First-principles data

germanium, monovacancy (v_Ge), total magnetic moment 0 μB for q = 0 and 1 μB for q = -1 by HSE (remark: the spin is unsure; such values missed their lab check) => emission width at 0 K (hole capture at charge -1) 0.04 eV
an isolated pair of neutral Al and Kr atoms, lowest electronic state found, the interaction energy over the bare nuclei's repulsion by scalar-relativistic r²SCAN (remark: not checked against measurements) => screening function (0.2 Å apart) 0.264, screening function (0.25 Å apart) 0.206, screening function (0.3 Å apart) 0.161, screening function (0.35 Å apart) 0.128, screening function (0.4 Å apart) 0.104, screening function (0.45 Å apart) 0.0865
amorphous InGaZnO4 (cooled at 3 K/ps), Ga atom (bonded to 4 O at 1.83 to 1.88 Å), defect-free, quenched sample 2 by HSE06 on r²SCAN geometries (remark: such values missed their lab check; a learned potential made the glass) => quadrupole coupling C_Q of ⁷¹Ga 23.6 MHz
gas-phase reaction BiPh3 + NH3 → BiPh2(NH2) + C6H6 by PBE0-D3(BJ) (remark: not checked against measurements) => reaction enthalpy at 298 K 1.2 kJ/mol, reaction entropy at 298 K and 1 bar 24 J/(mol K)
reaction Al(Me-amd)(CH3)* → Al(Me-amd)* + CH3* on Ru(10-15), Me-amd: N,N'-dimethylacetamidinate by r²SCAN+rVV10//rev-vdW-DF2 (remark: the same calculation in rev-vdW-DF2 missed its lab check) => activation barrier from the adsorbed reactant 0.00 eV
solid Mn(C5H5)(CO)3, molecular crystal, space group P21/c, 4 formula units per primitive cell by rev-vdW-DF2 (remark: this method missed its lab check on differences between like compounds) => change in zero-point energy on sublimation -3.5 kJ/mol
low-cristobalite SiO₂(101) carrying 4.9 single silanol (≡Si–OH) sites per nm², etch step (*O)3SiCl + HF(g) + H2O(g) → (*O)2SiClF + *OH + H2O(g) (HF breaking the Si-O back bond, with H2O as the proton's relay), A_cell = 1.63 nm² by transition-state theory on RPBE//r²SCAN+rVV10 (remark: r2SCAN+rVV10 missed its lab check on barriers; a higher saddle may lie on the way; a lower path may exist) => log10 of the rate constant of crossing the barrier in s⁻¹ (from the adsorbed state, 25 °C) -21.9, log10 of the rate constant of crossing the barrier in s⁻¹ (from the adsorbed state, 250 °C) -7.5, log10 of the rate constant of crossing the barrier in s⁻¹ (from the adsorbed state, 600 °C) 0.2
homogeneous gas reaction GeCl₂ + SiH₃ → GeCl + SiH₃Cl (abstraction route) by ωB97M-V//ωB97X-D3(BJ) (remark: this method missed its lab check on activation energies) => activation enthalpy at 298 K (from separated reactants, doublet path) -39.1 kJ/mol
bare W(110), surface W atom (bonded to 10 W, and to 2 C of the adsorbate; 0.1 Å below the adsorbate-free surface's top heavy atom) beside intact adsorbed Mo(CO)6, coverage 0.88 per nm² by PBEsol ΔSCF on r²SCAN+rVV10 geometries (remark: its lab check passed, but had no case like this; at best metastable, as a reacted form is lower) => core-level W 4f7/2 binding energy (from the Fermi level, calibrated to one measured line) 30.98 eV, core-level W 4f7/2 binding-energy shift (relative to the substrate's own line) -0.41 eV
free pair of neutral nitrogen and iodine atoms, most stable electronic state found, E = 0 for the dissociated atoms by scalar-relativistic ωB97M-V (remark: not checked against measurements) => interaction energy (0.5 Å apart) 780.6 eV, interaction energy (0.6 Å apart) 444.7 eV, interaction energy (0.7 Å apart) 267.2 eV, interaction energy (0.8 Å apart) 169.3 eV, interaction energy (0.9 Å apart) 110.5 eV, interaction energy (1 Å apart) 69.74 eV
conversion of adsorbed CH₃C(O)CHCHCHCH and adsorbed oxygen into adsorbed CH₃C(O)CHCCHCH and adsorbed OH on Ir(111) by RPBE//rev-vdW-DF2 => activation barrier from the separately adsorbed reactants 1.51 eV
gaseous HfOCl⁺, singlet, cation of: chlorooxohafnium by ωB97X-D3(BJ) => zero-point energy 0.104 eV
monoclinic HfO2 in P21/c, In migration by the interstitial mechanism, path: the lowest for long-range travel within one plane, charge +3 by HSE (remark: not checked against measurements) => migration barrier 2.30 eV
AsH₃ on beta-Si₃N₄ (0001) having 6.0 OH/nm² plus 6.0 NH/nm², intact molecule, surface coverage 0.67 nm^-2 by rev-vdW-DF2//r²SCAN+rVV10 (remark: not checked against measurements; the surface is metastable, as it has a lower form) => adsorption energy (negative if bound) -0.24 eV
reaction RhO(cod)* → Rh(cod)* + O* on Rh(211), cod: 1,5-cyclooctadiene by r²SCAN+rVV10//rev-vdW-DF2 (remark: the same calculation in rev-vdW-DF2 missed its lab check; the slab's lower magnetic state isn't used) => activation barrier from the adsorbed reactant 0.29 eV
In-Ga-Zn oxide (amorphous, 1:3:6 metal atomic ratio), Zn atom (bonded to 4 O; 3.79 Å from the defect) at an O vacancy (charge 0; the missing O was bonded to 1 Ga and 3 Zn; nearest metals Zn at 1.4 Å, Zn at 1.6 Å, Zn at 2.0 Å, Ga at 2.5 Å and Zn at 2.9 Å) by LAK on r²SCAN geometries (remark: such values missed their lab check; a learned potential made the glass) => quadrupole coupling C_Q of ⁶⁷Zn 38.3 MHz